Crystal & Symmetry & System & Method & Result \\
\hline
SnZnSe2 & R-3m & - & DFT (PBEsol) & lowest zone-center optical phonon frequency (negative if imaginary) 22.20 cm^-1 \\
Sr3HfZr2O9 & P4/mmm & - & CHGNet 0.3.0 (machine-learned potential) & modulus of rigidity (Hill average) 68.34 GPa; VRH Young's modulus 179.4 GPa; C11 304.4 GPa; C12 93.24 GPa; C13 84.76 GPa; C33 299.3 GPa \\
monoclinic TaNbCN & Pm, no. 6 & +1.5% [100] uniaxial strain & DFT (PBEsol) & DOS near EF (about ±0.2 eV) 0.586 states/eV per atom; energy difference ΔE with respect to the unstrained lattice 0.986 meV atom⁻¹; uniaxial stress σ (positive in tension) 1.491 GPa \\
GeSi7 & Pmm2 & - & HSE06 hybrid DFT & calculated band-gap energy 1.08 eV \\
triclinic Na2LiNi3O6 & P-1, no. 2 & ε_biax = -4.5% in the (010) plane & r2SCAN meta-GGA & calculated band-gap energy 0.00 eV \\
Heusler VNi2Sn & - & - & WC & magnetization M 0.17 Bohr magnetons per atom \\
cubic CuAlCr4S8 & F-43m, no. 216 & under an applied pressure of 6 GPa & DFT (PBEsol) & magnetization M 0.85 Bohr magnetons per atom \\
rhombohedral MgCdS2 & R3m, no. 160 & ε_biax = -1.5% in the (10-10) plane & DFT (PBE) & calculated band-gap energy 1.93 eV \\
YScAl2N4 & Pmm2 & - & HSE03 & calculated band-gap energy 1.65 eV \\
rhombohedral PbHgSeTe & R3m, no. 160 & - & PET-OMAD-S (machine-learned potential) & lowest zone-center optical phonon frequency (negative if imaginary) 16.37 cm^-1 \\
tetragonal Fe2Co3Ni2 & I4mm, no. 107 & - & PET-OMat-S (machine-learned potential) & volume 11.1 Å³ per atom \\
tetragonal InSnTe2 & P4/mmm, no. 123 & ε_biax = -0.5% in the (001) plane & r2SCAN meta-GGA & lowest zone-center optical phonon frequency (negative if imaginary) 33.47 cm^-1 \\
LaYNb2O8 & C2 & - & DFT (PBE) & calculated minimum direct band gap 3.808 eV \\
tetragonal LiBaGaP2 & I-4m2, no. 119 & +1% [001] uniaxial strain & DFT (PBEsol) & conduction-band effective mass 0.29 m_e \\
CdZnCl4 & - & freestanding sheet, both in-plane lattice constants changed by +2.4% & DFT (PBE) & E_vac − E_VBM 7.97 eV \\
cubic LiInTe2 & Fd-3m, no. 227 & - & DFT (PBEsol) & Debye temperature from elastic constants 208.6 K \\